Computed values

Zr2VN3 [No. 38]; PBEsol+DMFT; largest screened d-shell local moment in the paramagnetic phase: 0.371 μB; maximum instantaneous local moment of a d shell: 1.721 μB; quasiparticle mass renormalization: 1.238
Cd5S4Se [Cm]; SevenNet-0 (machine-learned potential) (remark: without LO-TO splitting); highest Γ-point phonon frequency: 270 cm-1
K3RbBeP2 [No. 160]; r2SCAN; average volume per atom: 33 Å^3/atom
Li2Mg2SbAs [No. 99]; LDA; E_form: -0.6 eV atom⁻¹